DFT results

- MgZnO2 [Pmn21], +0.8% biaxial strain in the (001) plane: rigid-ion Morse (force field) volume 12 Å³ per atom
- Al<sub>2</sub>In [I4/mmm, no. 139]: PBE (remark: without LO-TO splitting) top optical phonon 252 cm⁻¹
- 4H-silicon carbide, biaxially strained by +2.4% in the (0001) plane: PBE theoretical smallest direct gap 3.260 eV [experiment: unstrained SiC (cubic, F-43m): smallest direct gap 6.0 eV (300 K)]
- AuBiCl<sub>4</sub> [C2/m, no. 12]: LDA (VWN) theoretical band gap 0.9 eV
- HfTiVN3 [P-3m1]: PET-OMAD-S (machine-learned potential) volume 10 Å³ per atom
- Co<sub>2</sub>NiSi<sub>6</sub> [P-3m1, no. 164]: PBEsol density of states within about 0.2 eV of the Fermi level 0.218 states/eV per atom
- HgSSnTe [Pmm2, no. 25], constrained to the PbHgSTe lattice: PBEsol density of states within about 0.2 eV of the Fermi level 0.161 states/eV per atom, mean Fermi velocity 5.239 10⁵ m/s
- TaNbP2 [P-6m2], +2.25% biaxial strain in the (0001) plane, other dimensions held: PBEsol+SOC (remark: doubtful) density of states within about 0.2 eV of the Fermi level 0.202 states/eV per atom
- Fe<sub>5</sub>Sc [P6/mmm, no. 191], under 6 GPa pressure: PBE density of states within about 0.2 eV of the Fermi level 0.902 states/eV per atom, spin polarisation near the Fermi level 8.21 %, largest spin moment on one atom 1.920 μB
- W4S3Te5 [Pm], +1% uniaxial strain along [010]: r2SCAN+D3(BJ) volume 24 Å³ per atom
- NiAs-type chromium antimonide: r2SCAN+rVV10 net moment 1.5 μB per atom
- ordered Sc<sub>0.6</sub>Ga<sub>0.4</sub>N [I4/mmm, no. 139]: BLYP (remark: doubtful: it includes the strain energy of another functional's geometry) energy of formation -1.2 eV per atom
- HfN<sub>3</sub>Zr<sub>2</sub> [P-3m1, no. 164]: PET-OMAD-S (machine-learned potential) volume 12 Å³ per atom
- Pb2GeSn [P-4m2]: PBEsol density of states within about 0.2 eV of the Fermi level 0.206 states/eV per atom, mean Fermi velocity 6.595 10⁵ m/s
- AsClLi<sub>6</sub>O<sub>5</sub> [F-43m, no. 216], +2.25% (001) biaxial strain, out-of-plane dimension fixed: SevenNet-l3i5 (machine-learned potential) energy relative to the unstrained cell 4.660 meV/atom, mean in-plane stress, positive in tension 2.654 GPa
- antimony trisulfide (Sb<sub>2</sub>S<sub>3</sub>), free-standing 2D crystal, ε<sub>biax</sub> = +0.8% in plane: PBE theoretical band gap 1.2 eV